crystal & symmetry & theory & remark & excess enthalpy over a mechanical mixture of Pm$\bar{3}$m Cu$_3$N and Pm$\bar{3}$m Na$_3$N [meV per atom] \\
\hline
Na$_2$CuN & P4/mmm & MACE-MPA-0 (machine-learned potential) & doubtful: the cell and its end members may not have kept one structure & -231.7 \\
Na5CuN2 & I4/mmm & r2SCAN & doubtful: the cell and its end members may not have kept one structure & -100.4 \\